formula; symmetry; case; method; surface energy σ [J/m2]
Mg8Cd7PbSn16P32; P-4; (110) surface; r²SCAN; 0.70